compound  symmetry  theory  formation energy [eV per atom]
AlIr2Ti  #139  r2SCAN+SOC  -1.1
HfV2WO10  P4  PBEsol  -2.5
CdHg3Te4  Pmm2  HSE06  -0.4
AlNiMoTi  #216  r2SCAN  -0.2